Simulation summary

Crystal & Symmetry & Case & Theory & Result \\
\hline
NbRhCoGa & F-43m & (110) surface, 4.3 Å film & r2SCAN & average DOS within approximately ±0.2 eV of the Fermi level 0.767 states/eV per atom; spin polarisation near the Fermi level -12.52 %; maximum site-projected spin moment 0.766 μB \\
monoclinic Pd$_2$GeSi (100) & P2$_1$, #4 & film thickness 4.9 Å & r²SCAN+rVV10 & average DOS within approximately ±0.2 eV of the Fermi level 0.297 states/eV per atom \\
tetragonal Ti$_3$Ni$_5$ & P4/mmm, #123 & - & HSE06 & average DOS within approximately ±0.2 eV of the Fermi level 0.380 states/eV per atom \\
tetragonal Ba$_8$Ca (100) & I4/mmm, #139 & film thickness 6.4 Å & PBEsol & average DOS within approximately ±0.2 eV of the Fermi level 2.359 states/eV per atom \\